DFT (r2SCAN) gives KSbO3-type Bi3Os3O11 a formation energy from the elements of -1.22 eV/atom.

r²SCANh gives Ba3Nb6Si4O26 (P31m) a theoretical direct gap Eg^dir of 4.25 eV, a ρ of 4.54 g/cm³ and an energy relative to competing phases of -18 meV/atom.

DFT (r2SCAN) predicts that Zr2Si (I4/mcm) has a ρ of 6.01 g/cm³, an energy relative to competing phases of -46 meV/atom, a cohesive energy of 6.17 eV/atom and a DOS at EF of 0.44 per eV per atom. Measurements on Zr2Si (I4/mcm) find a density of 5.99 g/cm³.

DFT (r2SCAN) predicts that CuAl2-type Ta2Ni has a ρ of 15.06 g/cm³, an energy relative to competing phases of -58 meV/atom, a cohesive energy of 7.11 eV/atom and a DOS at EF of 0.85 per eV per atom.

the RPA on the rivals' mixture (on r²SCAN's orbitals) predicts that monoclinic Se5S (C2/c, monoclinic) has an energy above the mixture of competing phases (RPA) of 41 meV/atom.

DFT (r2SCAN) predicts that hexagonal La3Mg (P6_3/mmc, hexagonal) has a theoretical bandgap of 0.00 eV.

hybrid DFT (HSE06) gives trigonal TmCuTe2 (P3m1, trigonal) (remark: 4f levels left out) a theoretical direct gap Eg^dir of 2.14 eV and a theoretical band-gap energy (incl. SOC) of 0.93 eV.

r²SCAN+U predicts that monoclinic Bi2CoMnO6 (C2/c, monoclinic) has a maximum atomic magnetic moment μ_max of 2.75 μ_B, a saturation magnetization of 0.59 T and an energy advantage of parallel spin alignment over the best alternative arrangement of 7 meV per magnetic atom.

perturbation theory (r²SCAN) predicts that rhombohedral Sb2TeS2 (R3m, rhombohedral) (temperature: 900, bands: hse06, carriers: holes, doping: 19) has a clamped-ion permittivity ε∞ used for AMSET transport calculations of 20.6.

DFT (r2SCAN) gives trigonal Zr3C2Br2 (P-3m1, trigonal) a principal plasma energy ratio ħω_p,mid/ħω_p,max of 1, a solar absorptance αs (flat surface) of 59 %, a T_vis (daylight, 200 nm thick film) of 1 %, a localised surface plasmon Q factor (−ε1/ε2) for 555 nm light of 0.00, a power reflection coefficient at 555 nm of 20 % and a difference in %R between polarizations (λ = 555 nm) of 7 points.

DFT (r2SCAN) gives rhombohedral Ti4V4Fe15Si9 (R3m, rhombohedral) a magnetic moment per atom of 0.00 μB/atom.

r²SCAN+U gives cubic TiOSe (P2_13, cubic) a magnetic moment per atom of 0.00 μB/atom.

hybrid DFT (HSE06) gives rhombohedral BeZr6Cl12 (R-3, rhombohedral) a theoretical direct gap Eg^dir of 1.71 eV.

r²SCAN+rVV10 gives Pb7Sb2F20 (P-1) a min. optical phonon freq. (Γ point) of 19 cm⁻¹ and a highest zone-centre phonon wavenumber with the longitudinal-optical (LO) correction of 559 cm⁻¹.

DFT (r2SCAN) predicts that the (001) surface of AlSnF5 (C2/m) has a surface energy γ of 0.08 J m⁻².

TASK predicts that tetragonal GeS2 (I-42d) has a theoretical direct–fundamental bandgap difference (TASK) of 0.26 eV.

DFT (r2SCAN) predicts that hexagonal Sc3HfN4 (P6_3/mmc, hexagonal) has a magnetic moment per atom of 0.00 μB/atom.

r²SCAN+U gives orthorhombic PbFe2O4 (Ama2, orthorhombic) a maximum atomic magnetic moment μ_max of 3.67 μ_B, a saturation magnetization of 0.00 T and an energy advantage of parallel spin alignment over the best alternative arrangement of -297 meV per magnetic atom.

DFT (r2SCAN) gives triclinic Tb12P3Se10 (P-1, triclinic) (remark: 4f moments left out) a magnetic moment per atom of 0.00 μB/atom.

DFT (r2SCAN) gives hexagonal CeTa3Se6 (P6_322, hexagonal) (temperature: 300) (remark: without scattering by spins) a r2SCAN-BTE phonon thermal conductivity at 300 K, maximised over all directions of 7.00 W m⁻¹ K⁻¹, an isotopically pure average lattice thermal conductivity at 300 K (r2SCAN, BTE) of 5.67 W m⁻¹ K⁻¹, a lattice thermal conductivity κa at 300 K from r2SCAN BTE calculations of 7.00 W m⁻¹ K⁻¹, a lattice thermal cond. κ_latt ∥ b (T = 300 K, r2SCAN, Boltzmann eq.) of 7.00 W m⁻¹ K⁻¹ and a c-axis lattice thermal conductivity at 300 K from the Boltzmann transport equation with r2SCAN of 2.68 W m⁻¹ K⁻¹.

first-order quasi-harmonic phonons in HSE06 (with r²SCAN's k-mesh correction) gives monoclinic Y2Sc4Si6O21 (C2, monoclinic) a vibrationally corrected HSE06 volume V at T = 300 K of 12.03 A^3/atom and a proportion of the positive thermal expansion contribution cancelled by negative-Grüneisen phonons at 300 K in HSE06 of 18 %.

r²SCAN+rVV10 gives orthorhombic Al4SbAs3 (Pmn2_1, orthorhombic) a formation energy from the elements of -0.49 eV/atom.

DFT (LDA) gives cubic Ba4As3 (I-43d, cubic) an average volume per atom of 32.5 A^3/atom.

hybrid DFT (HSE06) gives monoclinic Mg5HfO4(BO3)2 (P2/m, monoclinic) a theoretical bandgap of 4.00 eV.